Calculated properties

Within r2SCAN+rVV10, a bilayer of WSSe (Se-W-S from the bottom) on MoSSe (Se-Mo-S from the bottom) sliding from AbA BcB to AbA CaC stacking (site letters run upward, cations lowercase and anions uppercase, layers constrained to equal in-plane lattice constants) (remark: not checked against measurements) is found to have a switchable 2D polarization (half the magnitude of the change in the vertical dipole per area) of 0.471 pC/m, an interlayer binding energy (in AbA CaC stacking) of 21.96 meV/Å², a sliding barrier (out of AbA CaC stacking) of 17.97 meV per unit cell, a sliding barrier per area (out of AbA CaC stacking) of 1.981 meV/Å², a sliding barrier (out of AbA BcB stacking) of 11.28 meV per unit cell and a peak interlayer shear stress (out of AbA CaC stacking) of 508 MPa.